Computed values

| formula | space group | method | remark | ΔH_mix relative to CdHgZn₂Te₄ (Pm) and CdHgZn₂Se₄ (Pm) [meV atom⁻¹] |
|---|---|---|---|---|
| CdHgZn₂Te₂Se₂ | Pm | HSE12 | doubtful: it includes the strain energy of another functional's geometry | 13.02 |